GGA-PBEsol gives Ag(Mn) in Mn1 Ni3 S4 (space group P-43m) (1 out of 4) a density of states within about 0.4 eV of the Fermi energy of 0.741 states/eV per atom, a near-EF spin polarization of 0.70 %, a total magnetic moment per cell of 1.981 μB and a largest local magnetic moment (spin contribution) of 0.178 μB.

mBEEF predicts that Ga1 Ge2 Si13 W8 (space group I4mm) (small pair separation) has a density of states within about 0.4 eV of the Fermi energy of 0.197 states/eV per atom.

GGA-PBEsol predicts that V(Sn)× in Ag2 Ba5 Sn1 (space group Fmmm) (32-atom simulation cell) has a density of states within about 0.4 eV of the Fermi energy of 0.981 states/eV per atom.

HSE06 gives a neutral Cu-on-In antisite (site 1 of 3) in Pd6CuIn5 (space group C2/m) (24-atom cell) a density of states within about 0.4 eV of the Fermi energy of 0.298 states/eV per atom.

r²SCAN gives V(Pd)× (12-fold site) in As2 Bi1 Pd7 (space group Fmmm) (30-atom simulation cell) a density of states within about 0.4 eV of the Fermi energy of 0.488 states/eV per atom.

vdW-DF2 predicts that Sb(Sn) (6-fold site) in Sn6 V6 Y1 (space group P6/mmm) (1 out of 18) has a density of states within about 0.4 eV of the Fermi energy of 0.674 states/eV per atom.

GGA-PBEsol gives Hf(Ti) (14-fold site) in Al1 Fe4 Ga1 Ti2 (space group Pmma) (12.5% Hf doping) a density of states within about 0.4 eV of the Fermi energy of 1.092 states/eV per atom, a near-EF spin polarization of -32.03 %, a total magnetic moment per cell of 4.355 μB and a largest local magnetic moment (spin contribution) of 0.475 μB.

GGA-PBEsol gives V(Pd)× (next to 2 Al, 6 Pd and 4 Sc) in Al1 Pd5 Sc2 (space group Pbam) (32-atom simulation cell) a density of states within about 0.4 eV of the Fermi energy of 0.484 states/eV per atom.